Simulation summary

We ran PBEsol ΔSCF on r2SCAN geometries on an O atom (bonded to 4 Al at 1.82 to 2.14 Å; 4.6 Å from the defect's centre; 4.0 Å into the amorphous Al2O3 from the electrode's outer plane) at an O vacancy (1.9 Å into the amorphous Al2O3 from the electrode's outer plane) in a stack of TiN(001)/a-Al2O3/TiN(001) stack with 5.2 extra O atoms per nm² (remark: atoms' shifts narrowly missed their lab check; one small model of the interface; the stack has a lower, rebuilt form) and found that its O 1s chemical shift relative to the same atom in the absence of the defect is 1.10 eV, its initial-state contribution to the O 1s core-level shift relative to the same atom without the defect is 1.19 eV and its final-state (screening) contribution to the O 1s binding energy shift relative to the same atom in the defect-free structure is -0.09 eV.
We ran HSE06-D3(BJ)//r2SCAN+rVV10 on the reaction O-Zr(NEtMe)3* + NH3 → O-Zr(NH2)(NEtMe)2* + HNEtMe (co-reactant's ligand exchange; following O-H* + Zr(NEtMe)4 → O-Zr(NEtMe)3* + HNEtMe; the grafted Zr is bonded to one O and one OH of the surface) on hydroxylated α-cristobalite SiO2(101) with 4.9 single silanols per nm² (1.63 nm² slab cell) (remark: not checked against measurements) and found that its energy of adsorption before reaction, with negative values for bound states is -0.76 eV, its energy change on going from the separated reactants to the separated products is 0.45 eV, its energy of the separated products relative to the separated reactants, at the best site found is -0.06 eV, its energy change from separated reactants to products still adsorbed on the surface is -0.30 eV and its E_des of the gaseous product is 0.76 eV.
We ran DFT-r2SCAN on an O atom (bonded to 1 In and 3 Zn; 3.06 Å from the defect) at interstitial H (charge +1; as a hydroxyl; nearest metals Zn at 2.2 Å, Zn at 2.3 Å, Zn at 2.4 Å, In at 2.8 Å and In at 2.9 Å) in amorphous indium gallium zinc oxide with an atomic ratio of In:Ga:Zn = 5:1:6 (remark: such values missed their lab check; a learned potential made the glass; the sign means little, as η is near 1) and found that its C_Q(¹⁷O) is 2.19 MHz and its electric field gradient asymmetry parameter is 0.93.
When one NH3 molecule in amorphous sp²-bonded BN (at one cell's lowest site, centred 2.39 Å from the nearest atom of the undisturbed glass, closest contact N to B 1.55 Å) is calculated with r2SCAN on r2SCAN+rVV10 geometries (remark: not checked against measurements; the glass is a bond-switching model; bonds of the glass change; for the intact gas, which may also react with the glass; counted from a lower form of the glass), the E_sol (vs. free gas, < 0 if bound) is -2.96 eV.
We ran HSE06 ΔSCF on r2SCAN+rVV10 geometries on a Cl atom (in CH3AlCl; bonded to Al) of reacted AlMe2Cl (split into CH3AlClF (with F from the slab, on F) and CH3 (on Si)) on dimerized Si(100) (2×1) with a monolayer of F, one on each dimer atom (surface coverage 0.85 nm⁻²) (remark: not checked against measurements; other products may be lower) and found that its core-level Cl 2p3/2 binding-energy shift (relative to Cl bonded to Al in gaseous AlMe2Cl) is -0.37 eV.
We ran ωB97M-V/SMD//B3LYP-D4 on the aqueous cleavage of the Ge-O bond of Ge(OH)3-OGe(OH)3 (a cluster model of GeO2) by Cl⁻ (3 further explicit waters, etchant at 1 mol/L, associative path) (remark: this method missed its lab check; the change with temperature is unreliable) and found that its effective activation Gibbs energy at 80 °C (maximum rise above the lowest preceding minimum, reactants included) is 82.2 kJ mol⁻¹ and its log10 of the reaction rate per bond in 1/s from the Eyring equation at 80 °C with 1 M etchant is 0.7.
We ran TASK on r2SCAN geometries on Si3Ge (P-4m2) doped with 7.5×10²⁰ cm⁻³ phosphorus (6.25% of the Ge sites) (ordered alloy, periodically repeated neutral dopants, lattice constants fixed at the undoped r2SCAN values, no SOC) (remark: not checked against measurements) and found that its valence-band shift ΔE_v relative to the undoped crystal, aligned at the host cores is -0.070 eV, its Bloch character retained by the valence band edge is 98 %, its P contribution to the valence band maximum is 1.4 %, its shift of the conduction band minimum on doping, referenced to the host atomic cores is -0.096 eV, its remaining spectral weight at the bottom of the conduction band is 98 % and its P share of the CB edge is 4.0 %.
We ran harmonic transition-state theory on r2SCAN+rVV10//rev-vdW-DF2 on the reaction HCOOH* → HCO* + OH* on Ru(0001) precovered with 1.9 (EtCp) per nm² (1.59 nm² cell) (remark: the same calculation in rev-vdW-DF2 missed its lab check on clean surfaces' barriers; an adsorbed state may be short-lived) and found that its log₁₀(k_−1/s⁻¹), reverse step, per site with θ = 1 for each reacting adsorbate, T = 300 °C is 5.8.